At the r²SCAN+rVV10 level, hexagonal Co(0001) grown on HfH2(101) shows a work per unit area to separate the interface into two free surfaces of 3.28 J/m^2, a shortest nearest-neighbor distance across the interface of 1.77 Å and an interfacial contact potential of 1.30 eV.
At the r²SCAN+rVV10 level, Al(111) grown on La2O2S(0001), coincidence cell 4 (remark: this method failed a lab check: work of separation) shows a work per unit area to separate the interface into two free surfaces of 0.971 J/m^2.